According to EAM (force field), the (110) surface of Al2Cu in Pmmm (6.5 Å film) has a surface energy of 1.17 J/m2. According to optB88-vdW, the (112̄0) facet of ordered In₀.₅Al₀.₅Sb in P3m1 (6.7 Å thick film) has a surface energy of 0.50 J/m2. At the GGA-PBEsol level, the (110) facet of intermetallic TiCu₂Al in P4mm (8.3 Å thick film) (remark: doubtful: it includes the strain energy of another functional's geometry) shows a surface energy of 1.99 J/m2. According to GGA-PBE, the (100) facet of intermetallic VCoAg in Imm2 (4.5 Å thick film) (remark: doubtful) has a surface energy of 1.79 J/m2. At the GGA-PBEsol level, the (10-10) surface of w-BN in P63mc (15.5 Å film) (remark: doubtful: it includes the strain energy of another functional's geometry) shows a surface energy of 2.58 J/m2. At the SevenNet-0 (machine-learned potential) level, the (0001) surface of alpha-quartz BeF2 in P3121 (7.0 Å film) shows a surface energy of 0.79 J/m2. At the WC level, the (110) facet of intermetallic Nb₂RhGa in Pmmm (6.9 Å thick film) (remark: doubtful: it includes the strain energy of another functional's geometry) shows a surface energy of 1.99 J/m2. According to LDA, the (112̄0) facet of ruthenium iridium silicide (RuIrSi₄) in R3̄m (6.0 Å thick film) (remark: doubtful: it includes the strain energy of another functional's geometry) has a surface energy of 1.60 J/m2. At the SevenNet-0 (machine-learned potential) level, the (112̄0) facet of SrGeTeS₆ in P312 (12.7 Å thick film) (remark: doubtful: the cells may differ in a second way, such as a distortion that only some of them made, so their differences needn't come from the stated change) shows a surface energy of -0.43 J/m2. According to GGA-PBE, the (112̄0) facet of potassium sodium chloride (K₂NaCl₃) in P3̄m1 (6.5 Å thick film) has a surface energy of 0.26 J/m2. At the SevenNet-l3i5 (machine-learned potential) level, the (100) facet of zinc sulfate (ZnSO₄) in I4̄ (5.0 Å thick film) shows a surface energy of 0.33 J/m2. At the GGA-PBEsol level, the (001) facet of Si₂C₃ in C2/m (16.9 Å thick film) shows a surface energy of 1.18 J/m2.